| Formula | Space group | Functional | Remark | Magnetic moment per atom [μB/atom] |
|---|---|---|---|---|
| AgNb2C | No. 164 | r²SCAN | - | 0.00 |
| La2Si | No. 62 | r²SCAN | - | 0.60 |
| WZr2Si2 | No. 127 | r²SCAN | - | 0.00 |
| VTiGeSi3 | No. 5 | PBEsol | - | 0.00 |
| Mo2Nb4K2O17 | No. 164 | HSE06 | - | 0.00 |
| Cs2Li4Se2S | I4/mmm | HSE06 | - | 0.00 |
| CuLiNaPO4 | No. 145 | HSE06 | - | 0.00 |
| Cu2NiSrBa | No. 63 | r²SCAN | - | 0.00 |
| Zn2NH2F3 | No. 38 | r²SCAN | - | 0.00 |
| BiCs20As3S16F8 | No. 38 | HSEsol | - | 0.00 |
| Ca2PaN3 | C2/m | r²SCAN | - | 0.00 |
| holmium oxyfluoride | No. 62 | r²SCAN | 4f moments left out | 0.00 |
| iridium ditelluride | No. 164 | r2SCAN+rVV10 | - | 0.00 |
| Sn2Ti4C3 | No. 164 | r²SCAN | - | 0.00 |
| Pb16PdZr3Ti12O48 | P4mm | r2SCANh | - | 0.00 |
| Sn3PbO8 | No. 113 | r²SCAN | - | 0.00 |
| Mo2SiO8 | No. 20 | r2SCAN+rVV10 | - | 0.00 |
| V2Y5O12 | No. 2 | r2SCAN+U | - | 0.00 |
| Be3ZnTe4 | No. 31 | r2SCAN+rVV10 | - | 0.00 |
| MgBaSi | No. 129 | r2SCAN+rVV10 | - | 0.00 |
| Mo11N16 | R-3m | r²SCAN | the magnetic order is undecided | 0.00 |
| Ti4AlN3 MAX phase | - | PBEsol | - | 0.00 |
| Fe2Sr3O6 | No. 167 | r2SCAN+U | - | 0.00 |
| OsTa3Si3 | No. 63 | r²SCAN | - | 0.00 |
| Pr3Si2 | R-3 | PBEsol | 4f moments left out | 0.00 |
| Al16BiAg15Te8S24 | No. 1 | r2SCANh | - | 0.00 |
| K8H2(OH) | P4/nmm | r2SCAN+rVV10 | - | 0.03 |
| HfSrGeO5 | No. 15 | r²SCAN | - | 0.00 |
| Tl3Cu6Mg16Al7Se32 | P-42m | r²SCAN | - | 0.00 |
| BC18OF15 | No. 2 | r2SCAN+rVV10 | - | 0.00 |
| AlCuF6 | No. 12 | r2SCAN+rVV10 | - | 0.00 |
| MoTe2 | P21/m | r2SCAN+D4 | - | 0.00 |